Crystal & Space group & Method & Result \\
\hline
Bi(N3)3 & P-1 & r2SCAN shifted to the HSE06 gap + spin-orbit coupling & theoretical optical absorption onset relative to E$_{g}$ 0.23 eV; direct absorption onset at α = 10 μm⁻¹ 3.23 eV; direct absorption coefficient at 589 nm 0.00 per μm; limiting efficiency of a 0.5-micrometre-thick solar cell based on the direct absorption spectrum 8.2 % \\
intermetallic Mn$_{3}$Al$_{10}$ & P6$_{3}$/mmc, no. 194 & r2SCAN meta-GGA & average volume of manganese atoms by Bader partitioning 20.9 Å³; average volume of aluminum atoms by Bader partitioning 13.0 Å³ \\
Ta4Al3 & P6/mmm & r2SCAN meta-GGA & elastic stiffness constant C$_{11}$ 330 GPa; elastic stiffness constant C$_{12}$ 114 GPa; elastic stiffness constant C$_{13}$ 98.6 GPa; elastic stiffness constant C$_{33}$ 365 GPa; elastic stiffness constant C$_{44}$ 77.2 GPa \\
C$_{11}$H$_{12}$ClNO$_{4}$ & P$\bar{1}$, no. 2 & r2SCAN meta-GGA & r2SCAN-calculated gap in the absence of spin-orbit effects 2.50 eV \\
ThMn12-type YFe$_{12}$ & - & r2SCAN meta-GGA & average volume of yttrium atoms by Bader partitioning 14.3 Å³; average volume of iron atoms by Bader partitioning 13.1 Å³ \\
barium lanthanum bismuth sulfide BaLaBi$_{2}$S$_{6}$ & P2$_{1}$/c, no. 14 & r2SCAN+rVV10 & bulk modulus B 53.5 GPa \\
Ca2Rh5Sn4 & Fmmm & r2SCAN meta-GGA & ΔE$_{f}$ -0.57 eV per atom \\
ordered BaSb$_{0.5}$As$_{0.5}$ & Cm, no. 8 & r2SCAN+rVV10 & 5p orbital population per Ba atom (occupied states) 6.0; centre of gravity of the occupied Ba 5p states with respect to the Fermi energy -14.12 eV; 5s orbital population per Sb atom (occupied states) 1.7; centre of gravity of the occupied Sb 5s states with respect to the Fermi energy -9.02 eV; 5p orbital population per Sb atom (occupied states) 4.4; centre of gravity of the occupied Sb 5p states with respect to the Fermi energy -2.30 eV \\